Ti4In3 [P63/m], (10-10) surface, 13.8 Å film by HSE => DOS near E_F (about ±0.2 eV) 0.616 states/eV per atom
monoclinic Pd₂Au₆Al [No. 12], (100) slab, 14.1 Å thick by r²SCAN => DOS near E_F (about ±0.2 eV) 0.325 states/eV per atom
tetragonal Sc₃Ir₂Zn [No. 123], (110) slab, 6.7 Å thick by GGA-PBEsol (remark: doubtful) => DOS near E_F (about ±0.2 eV) 0.728 states/eV per atom
Ni3AgSn2Sb [Cm] by GGA-PBEsol => DOS near E_F (about ±0.2 eV) 0.467 states/eV per atom, Hill shear modulus 41.49 GPa, polycrystalline Young's modulus (Hill) 111.2 GPa, Voigt-Reuss-Hill Poisson ratio ν_VRH 0.340, polycrystalline longitudinal elastic wave velocity v_l 4.354 km s⁻¹, transverse wave speed c_T in a polycrystalline solid 2.143 km s⁻¹
orthorhombic Sr₂Cu [No. 62], (010) slab, 8.6 Å thick by r²SCAN => DOS near E_F (about ±0.2 eV) 0.831 states/eV per atom
monoclinic Pt₃Sn₄ [No. 12], (001) slab, 10.8 Å thick by r²SCAN => DOS near E_F (about ±0.2 eV) 0.473 states/eV per atom
Mg3RhAg2, (101) film, about 9 Å thick (on the ordered crystal's own axes) by r²SCAN (remark: doubtful) => DOS near E_F (about ±0.2 eV) 0.344 states/eV per atom
monoclinic Ni₃Sb₂As₂ [No. 14], (010) slab, 9.5 Å thick by HISS => DOS near E_F (about ±0.2 eV) 0.362 states/eV per atom